DFT results

DFT-r2SCAN run on CoSi (cobalt monosilicide) (#198), self-supporting film (orientation (100), thickness 1.1 nm), 20 atomic layers, Co/Si termination on both surfaces, each cut 0.87 Å above the next Co/Si layer, ordered N adlayer on the top surface at 5.2 atoms/nm², T = 300 K, transport along the higher-conductance in-plane <100> direction (remark: not checked against measurements; magnetic here, unlike the bulk, perhaps spuriously; functionals differ widely on its moments; the adsorbed layer is unstable against desorbing as molecules) finished: ballistic conductance per width (Fermi level shifted by -0.2 eV) = 3.26 G₀/nm, ballistic conductance per width (Fermi level shifted by -0.1 eV) = 2.57 G₀/nm, ballistic conductance per width (Fermi level shifted by +0.1 eV) = 3.40 G₀/nm, ballistic conductance per width (Fermi level shifted by +0.2 eV) = 3.11 G₀/nm